Calculated properties

amorphous SiO2 of ordinary density, built by bond switching, one triplet O2 molecule, at one cell's bottleneck, in a ring of 9 Si and 9 O atoms, centred 1.98 Å from the nearest atom of the undisturbed glass, closest contact O to O 2.49 Å, at the transition state
functional: r²SCAN+rVV10
remark: the glass is a bond-switching model; the search can miss sites where the gas takes an electron or reacts
harmonic wavenumber of the guest with the glass held still (highest mode): 1620 cm-1
harmonic wavenumber of the guest with the glass held still (2nd highest mode): 280 cm-1
harmonic wavenumber of the guest with the glass held still (3rd highest mode): 270 cm-1
harmonic wavenumber of the guest with the glass held still (4th highest mode): 110 cm-1
harmonic wavenumber of the guest with the glass held still (5th highest mode): 90 cm-1